Simulation summary

short-circuited Ru(0001)/Pca2_1-HfO<sub>2</sub>(111)/Ru(0001) heterostructure, 6 cation planes thick, hcp Ru strained to fit the film, abrupt single-domain model, polarization counted from cubic fluorite, with 1/2 O removed and 1/2 N added for each outermost cation at its top interface; LDA on r2SCAN+rVV10 geometries (remark: not checked against measurements; such voltages were far off in lab checks, mostly with the wrong sign); V<sub>built</sub>-in (top-electrode minus bottom-electrode electron barrier, zero electric displacement): -0.17 V
short-circuited W(110)/Pca2_1-Hf<sub>0.5</sub>Zr<sub>0.5</sub>O<sub>2</sub>(001)/W(110) heterostructure, 8 cation planes thick, ordered alloy, bcc W strained to fit the film, abrupt single-domain model, polarization counted from cubic fluorite, with Hf in place of all the outermost cations at its top interface; r2SCAN+rVV10 (remark: not checked against measurements; such voltages were far off in lab checks, mostly with the wrong sign); V<sub>built</sub>-in (top-electrode minus bottom-electrode electron barrier, zero electric displacement): -0.05 V